DFT results

[PBEsol, from the optical spectrum] TaRu3C (space group Pm-3m, #221), wavelength: 633, thickness: 10: Drude plasma energy ħω_p = 4.27 eV
[r²SCAN with spin-orbit coupling] KLiGa2As2 (space group P-6m2, #187): signed inversion gap at the r2SCAN level (positive if normal, negative if inverted) = 0.35 eV
[r²SCAN with spin-orbit coupling] rhombohedral antimony telluride (space group R-3m, #166): signed inversion gap at the r2SCAN level (positive if normal, negative if inverted) = -0.12 eV
[r²SCAN, of the electrons alone, at long wavelengths] La2CBr2 (space group R-3m): optical refractive index = 2.671, optical anisotropy Δn = 0.765